Calculated properties

Co7Pd (P-6m2) (-0.5% biaxial strain in the (10-10) plane) was studied in MEAM (force field), where its energy relative to the unstrained cell equals 0.776 meV/atom and its mean in-plane stress, positive in tension equals -2.123 GPa.

Within HSE06, Ag3SO4F (#215) (under biaxial strain of -3.6% in the (001) plane, other dimensions fixed) is found to have a mean distance to the nearest neighbour of 1.891 Å, a shortest distance from F to its first shell of neighbours of 2.432 Å and a longest distance from F to its first shell of neighbours of 2.801 Å.